Simulation summary

## tetragonal Nb2FePd (110) surface (space group P4/mmm), 7.9 Å film
HSE06 results
work function φ: 4.05 eV

## orthorhombic Pd4Ni2Ge2Si (010) surface (space group Amm2), 16.3 Å film
LDA results
work function φ: 4.93 eV

## MgYAu2 (space group P63/mmc), (10-10) surface, 12.0 Å film
LDA results
work function φ: 3.41 eV

## ZrPtSSe3, point defect Y_Zr in a sheet, 1 in 6
r2SCAN results
remark: doubtful
work function φ: 5.78 eV

## tetragonal TiCoNiZn (100) surface (space group I-4m2), 3.8 Å film
PBEsol results
work function φ: 4.33 eV

## tetragonal SrScSb (100) surface (space group P4/nmm), 4.5 Å film
WC results
work function φ: 1.53 eV

## monoclinic La2NiAgZn (010) surface (space group P21/m), 4.5 Å film
r2SCAN results
work function φ: 2.89 eV

## AlB2 (space group P6/mmm), (11-20) surface, 4.5 Å film
vdW-DF3-opt2 results
remark: doubtful
work function φ: 5.08 eV

## tetragonal BaMg2Si2 (100) surface (space group I4/mmm), 9.2 Å film
HSE06 results
work function φ: 3.00 eV

## monoclinic Sc5CO5 (100) surface (space group C2/m), 14.2 Å film
r2SCAN results
work function φ: 2.04 eV

## Sr2Pt2Al3 (space group C2/m), (100) surface, 9.7 Å film
r2SCAN+SOC results
work function φ: 3.01 eV

## monoclinic Mo3Re2S7Te3 (space group Cm), freestanding sheet, 2 layers
LDA results
remark: doubtful
work function φ: 5.36 eV

## orthorhombic UTcC2 (001) surface (space group Pnma), 5.5 Å film
PBEsol+SOC results
work function φ: 4.81 eV

## RuIn3, (100) thin film, about 7 Å thick, with Cd for the outermost In
LDA results
work function φ: 3.84 eV

## NbPt2 (space group I4/mmm), (110) surface, 9.6 Å film
r2SCAN+rVV10+SOC results
work function φ: 4.94 eV

## tetragonal SrCuNiP2 (100) surface (space group I-4m2), 8.0 Å film
HSEsol results
work function φ: 3.57 eV

## tetragonal Ta8Nb (110) surface (space group I4/mmm), 7.0 Å film
HSE06 results
work function φ: 4.97 eV

## monoclinic Mg3ZnAl (110) surface (space group C2/m), 4.2 Å film
r2SCAN+D3(BJ) results
work function φ: 3.54 eV

## tetragonal MoCoNi2Si5 (100) surface (space group I-4m2), 7.5 Å film
HSE06 results
work function φ: 4.49 eV

## orthorhombic TiCoAl (010) surface (space group Cmcm), 10.4 Å film
LDA results
work function φ: 4.05 eV

## MoCo2Pt, (100) thin film, about 7 Å thick, with Ir for the outermost Co
HSE06 results
remark: doubtful
work function φ: 5.16 eV

## Mg3Ir2Ag, (110) thin film, about 11 Å thick (on the ordered crystal's own axes)
LDA results
work function φ: 4.62 eV

## PdNb2S4Se2 (space group C2/m), sheet, 2 layers
r2SCAN+D3(BJ)-ATM results
work function φ: 5.44 eV

## tetragonal CoAuSn4 (101) surface (space group P4/mmm), 11.1 Å film
r2SCAN+rVV10 results
work function φ: 4.38 eV